Calculated properties

## α-cristobalite SiO2(101) with 4.9 single silanols per nm², band of the Hf-O stretch of O bonded to Ga and Hf (mixed with the Ga-O stretch of O bonded to Ga and Hf; one mode per cell) at the reacting site after the step Ga-O-H* + HfCl4 → Ga-O-HfCl3* + HCl (earlier: GaMe3 binds at O-H and loses Me as CH4, then H2O replaces the grafted group's Me with OH, releasing CH4 (twice)), 1.6 nm² cell
DFT-PBEsol results
remark: such values missed their lab check in r2SCAN+rVV10; another conformer than in r2SCAN+rVV10; the product may have lower forms
wave number (harmonic): 915 cm^-1

## single Ta-for-Si substitution 1.9 Å under the mixed Co–Si termination of CoSi2(110)
RPBE on rescaled rev-vdW-DF2 geometries results
remark: the same calculation in rev-vdW-DF2 missed its lab check on pure metals
reaction energy ΔE for host + Ta(s) → Ta-substituted host + Si(s): 0.26 eV
segregation energy relative to the equivalent site 3.8 Å below the surface (negative if this site is favored): -0.20 eV

## amorphous Zr2Al2O7, reaction Zr-O + HCl → Zr-Cl + H-O of one molecule with one Zr-O bond, at one 2.17 Å bond picked as typical, with the attacked Zr bonded to 8 O, and the leaving O to 1 Al and 2 Zr at angles of 97° and 112° to the bond, before the molecule comes
r2SCAN+rVV10 results
remark: a learned potential made the glass
Bader charge on the attacked Zr atom: 2.66 e
net atomic charge of the leaving O from Bader analysis: -1.43 e

## beta-silicon nitride, pair made of a silicon antisite on the nitrogen site and a hafnium-on-silicon substitution, charge -2, spin 1/2, on the N site with 3 Si at a mean 1.74 Å, about C1 symmetry, nucleus: N with 3 Si at 1.70 to 1.83 Å, 2.73 Å from the atom with the most spin
r2SCAN on HSE06 geometries results
quadrupolar coupling constant CQ for nitrogen-14: -2.28 MHz
Voronoi atomic spin population ρ: 0.027 electrons

## cubic scandium trialuminide (Pm-3m), random distribution of Nb on the Sc sublattice, 23% of Sc sites, equivalent to 5.8 per 100 total lattice sites
DFT-PBEsol results
closest Nb···Nb contact: 4.01 Å
shortest Nb–Sc distance: 4.00 Å
shortest Nb–Al distance: 2.81 Å
closest Sc···Sc contact: 4.01 Å
shortest Sc–Al distance: 2.84 Å
closest Al···Al contact: 2.80 Å

## orthorhombic zirconium disilicide (Cmcm), magnesium-on-silicon substitution, lowest-energy inequivalent site
DFT-r2SCAN results
remark: not checked against measurements
Mg impurity formation energy, referenced to bulk Mg and bulk Si: 0.57 eV

## reaction Ni(Me-amd)2* → Ni(CH3NC(CH3)NCH2)(Me-amd)* + H* on Al/Ni-terminated NiAl(110) precovered with 5.5 C2H5 per nm², 1.64 nm² cell, Me-amd: N,N'-dimethylacetamidinate
RPBE//rev-vdW-DF2 results
remark: the layer rearranges into a lower form than its reference; the barrier may be far too high, as the path may not begin at the reactant's lowest pose; counts from the reactant's rearranged layer; the top may be too high, as its layer is in a higher form than the reactant's; the search may have missed a lower arrangement of the layer; getting through the layer probably has a higher barrier; the reactant is unbound in this method, so this means little
activation barrier relative to the adsorbed reactant: 4.85 eV

## amorphous indium gallium zinc oxide with an atomic ratio of In:Ga:Zn = 3:2:1, O atom (bonded to 2 Ga and 1 Zn; 3.86 Å from the defect) at interstitial H (charge -1; as H on metal; nearest metals Zn at 1.7 Å, Zn at 1.8 Å, Ga at 3.1 Å, Zn at 3.1 Å and Ga at 3.2 Å)
DFT-r2SCAN results
remark: not checked against measurements; a learned potential made the glass; usually not the lowest form at this charge; without the cell's charged background, about 0.2 eV higher per unit of positive charge; with the core hole its sign may differ
initial-state oxygen 1s core-electron binding energy minus its mean value in the film without defects: -0.59 eV
initial-state ΔBE(O 1s) vs. the same atom without the defect: -0.06 eV

## near-interface Ga vacancy in a pseudomorphic Al0.5Ga0.5N/GaN(0001) heterostructure, Al0.5Ga0.5N side of interface 2, which is the N-polar (000-1) face of GaN, 3.5 Å in, 4 N nearest neighbours
DFT-HSE06 results
remark: one site in one model; a metastable level; the defect moves or rebonds away from this site; a broken-symmetry spin state; this method missed its lab check
trap energy ET − EV for the +2/+1 transition, with respect to the GaN valence band: 0.21 eV
Ec − E(+2/+1), GaN: 3.01 eV
trap energy ET − EV for the +2/+1 transition, with respect to the Al0.5Ga0.5N valence band: 0.62 eV
Ec − E(+2/+1), Al0.5Ga0.5N: 3.53 eV

## bare (10-10) face of GaN, surface Ga atom (bonded to 3 N, and to Cl of the adsorbate; level with the adsorbate-free surface's top heavy atom) beside intact adsorbed AlMe2Cl, adsorbed at an areal density of 1.01/nm²
PBEsol ΔSCF on r2SCAN+rVV10 geometries results
remark: its lab check passed, but had no case like this; at best metastable, as a reacted form is lower
EB(Ga 2p3/2) − EB(substrate Ga 2p3/2): 0.77 eV

## single Mn adatom on W(110) with both in-plane lattice constants reduced by 1.5%
DFT-PBEsol results
remark: the same calculation in r2SCAN+rVV10 missed its lab check on metal adatoms
ΔE_ads from the free atom (negative = exothermic): -3.931 eV

## 4H-silicon carbide, pair made of an oxygen-on-carbon substitution and a beryllium-on-silicon substitution, 4H polytype, charge 0, on the C site with 4 Si at 1.88 to 1.90 Å and the Si site with 4 C at 1.88 to 1.89 Å, atom: Be with 3 C at 1.79 to 1.80 Å, part of the defect
PBEsol ΔSCF on r2SCAN geometries results
remark: such values missed their lab check, which had only other elements
Be 1s BE shift referenced to the beryllium-on-silicon defect with charge -2: 1.43 eV